DFT results

## CsLaTe2 in R3m, As substituting for Te (site 1 of 2), 1 in 14
r²SCAN results
computed largest spacing between adjacent energy levels near the Fermi level: 1.981 eV
computed energy separation between the highest filled and lowest empty states: 0.000 eV

## Pd9In2Sb in P4/mmm, Ag substituting for In, 1 in 8
PBEsol results
remark: doubtful
ΔE_sub: 1.95 eV